ωB97M-V/SMD//B3LYP-D4 with no outer waters predicts that [Bi(CH₃N₅)₂(OH)₂(H₂O)]+ in water (roughly square pyramidal, singlet, ligand bound by 2 ring N, protonated at ring N ×2; ligand, in any protonation state: 5-aminotetrazolate) has an intrinsic atomic orbital charge on Bi of 1.70 e, a mean intrinsic atomic orbital charge per 5-aminotetrazolate ligand of 0.16 e, a mean intrinsic atomic orbital charge per hydroxide ligand of -0.53 e, an intrinsic atomic orbital charge on the water ligand of 0.04 e and an intrinsic atomic orbital charge on the most positive H of 0.418 e.